Calculated properties

According to a collision-limit estimate on CCSD(T)//PBE0-D3(BJ), the gas-phase reaction WF6(NHMe2) → WF6 + HNMe2 (remark: not checked against measurements) has a log10 of an upper bound on the high-pressure rate constant in s⁻¹ (200 °C) of 12.0.
At the a collision-limit estimate on CCSD(T)//PBE0-D3(BJ) level, the gas-phase reaction SnHCl3 → SnHCl2 + Cl (remark: not checked against measurements) shows a log10 of an upper bound on the high-pressure rate constant in s⁻¹ (200 °C) of -22.6, a log10 of an upper bound on the high-pressure rate constant in s⁻¹ (300 °C) of -15.7 and a log10 of an upper bound on the high-pressure rate constant in s⁻¹ (400 °C) of -10.8.